| compound | case | theory | remark | result |
|---|---|---|---|---|
| Si(001)-(2×1):H surface, apart from the reacting sites | reaction SiH2Cl2(g) → SiH2Cl* + Cl* (dissociative adsorption) at the two atoms of one dimer (bare Si and bare Si), 2.36 nm² surface cell | RPBE//r²SCAN+rVV10 | r2SCAN+rVV10 missed its lab check on barriers | activation energy from the adsorbed state 0.07 eV; transition state energy with respect to the isolated reactants 0.19 eV; reverse activation energy 1.86 eV; overall kinetic barrier (largest cumulative energy climb between any state and a later one) 0.19 eV |
| a-SiO2 with an OH site density of 4.1 sites/nm² | reaction C2H5O* + H2 → EtOH + H* at a full inhibitor layer of ethanol (bound by EtOH + OH* → C2H5O* + H2O; 3.4 per nm²), 1.45 nm² supercell | r²SCAN+rVV10 | this method missed its lab check on layers' densities and losses; one patch of a glass that a learned potential made; the saddle covers only part of the step; the slab has a lower form | activation barrier from the adsorbed state 2.24 eV; TS energy relative to separated reactants 2.14 eV |
| NH2/NH-terminated β-Si3N4(0001) (6.0 NH2/nm², 6.0 NH/nm²) | etch step (*N)2(*NH)SiF + H2O(g) → (*N)2SiF(OH)···*NH2 (H2O adding across the Si-N back bond (to *NH); biaxially strained by +4%), 1.62 nm² surface cell | r²SCAN+rVV10 | this method missed its lab check on barriers | activation energy from the adsorbed state 1.46 eV; barrier height relative to the separated reactants 1.02 eV; reverse activation energy 0.61 eV |
| Si0.5Ge0.5(100)-(2×1), with one H on each dimer atom | etch step F2(g) → F (on a further Si) + F (on the site's own Si), with the surface's Ge-Si (the named bond) parted (the first reaction of F2 near the Si-Ge back bond of (*Ge)2(*GeH)SiH), at a site with one Ge that starts bonded to Si at 2.39, Si at 2.40, Si at 2.44 and Ge at 2.45 Å, 1.22 nm² cell | r²SCAN+rVV10 | this method missed its lab check on barriers; another bond may react more easily; no saddle was found; one random arrangement of the alloy | E_a from the start of the path 0.00 eV |